ordered Cd<sub>0.5</sub>Zn<sub>0.5</sub>Te (P3m1) was studied in GGA-PBE, where its wavenumber of the lowest-lying optical phonon at the Brillouin zone centre (negative if imaginary) equals 31.54 cm⁻¹. Within GFN1-xTB (tight binding), willemite-II Si<sub>3</sub>N<sub>4</sub> (I-43d) (-1.5% uniaxial strain along [001]) is found to have an elastic strain energy of 1.422 meV/atom and a σ (uniaxial, tension positive) of -2.869 GPa. Within GGA-PBE, CoRhAl2 (P4/mmm) is found to have an atomic volume of 12.6 Å³/atom. ZnSnO<sub>3</sub> (R32) (+1.2% biaxial strain in the (0001) plane) was studied in PET-OMAD-S (machine-learned potential), where its atomic volume equals 11.6 Å³/atom.